Computed values

compound, space group, case, method, remark, result
CoNi2Ga6, P-3m1, "(10-10) surface, 13.8 Å film", hybrid DFT (HSE06), -, vacuum work function 4.3 eV
CrRh2, P63/mmc, "(0001) surface, 19.1 Å film", DFT-LDA, doubtful: it includes the strain energy of another functional's geometry, surface energy 1.8 J/m²
TiVC, I41md, -, DFT (PBEsol), -, density of electronic states g(E) within roughly 0.4 eV on either side of the Fermi level 0.725 states/eV per atom
HfNZr₂, #166, -, PET-OMat-S (machine-learned potential), -, wavenumber of the lowest-lying optical phonon at the Brillouin zone centre (negative if imaginary) 55.92 1/cm